Calculated properties

Task: estimate the PBEsol result for YLaRu2Sn2 [P4mm].
Answer: lowest ω_opt(Γ) (< 0 if imaginary) 83.13 1/cm, ρph(300 K) in the ab plane 61.83 uOhm cm, phonon contribution to the c-axis resistivity at 300 K 70.66 uOhm cm, electron-phonon coupling constant λ 0.389 and conduction-electron mean free path at 300 K 3.748 nm

Q: What does PBEsol give for Cs2RbAsF6 [Fm-3m] (-0.8% uniaxial strain along [110]) (remark: without LO-TO splitting)?
A: The top zone-centre optical mode is 473 1/cm.

Task: estimate the PBEsol result for CsNdS2 [P63/mmc] (-3% biaxial strain in the (0001) plane).
Answer: atomic volume 28.4 A^3/atom

Task: estimate the GW (G0W0@r2SCAN) result for K4 Ni1 S8 Sb2 [P1̄, No. 2].
Answer: computed VBM–CBM gap 2.57 eV

Q: What does PBEsol give for Al2 Y3 Zn1 [P4/mmm, No. 123] (in the Sc₃ZnAl₂ lattice)?
A: The ρ × λ parallel to the c axis is 28.98 10⁻¹⁶ Ω m².

Task: estimate the PBEsol result for alpha-B [R-3m] (-1.5% uniaxial strain along [11-20]) (remark: without LO-TO splitting).
Answer: top zone-centre optical mode 1190 1/cm

Task: estimate the PBEsol result for Ba4Se3Te [I4/mmm] (+1% uniaxial strain along [110], other dimensions held) (remark: without LO-TO splitting).
Answer: top zone-centre optical mode 130 1/cm

Q: What does PBEsol give for Al3GaC2O2 [Fmm2] (-0.8% uniaxial strain along [010])?
A: The energy relative to the unstrained structure is 0.495 meV atom⁻¹ and the σ_uniaxial (tensile > 0) is -1.741 GPa.

Q: What does rev-vdW-DF2 give for Ca1 Hf1 Na2 Te4 [P2/m, No. 10]?
A: The computed VBM–CBM gap is 0.21 eV.

Task: estimate the PBEsol result for BiSAt [P21/m] (remark: without LO-TO splitting).
Answer: top zone-centre optical mode 243 1/cm

Q: What does r2SCAN give for In1 La1 Te2 [Amm2, No. 38]?
A: The E_f is -1.33 eV per atom.

Task: estimate the HSE06 result for Al4 Ca1 Zn3 [P4/mmm, No. 123].
Answer: atomic volume 19.0 A^3/atom